Mo₃ReS₈ (Pmm2, orthorhombic), Se_S center (site 1 of 4), on 1 of 16 sublattice sites | PBE+D3(BJ) | substitution energy E_sub 0.42 eV
Ta₂O₅ (Pbam, orthorhombic), N_O center (site 1 of 3), on 1 of 20 sublattice sites | DFT (PBE) (remark: doubtful: it includes the strain energy of another functional's geometry) | substitution energy E_sub 4.80 eV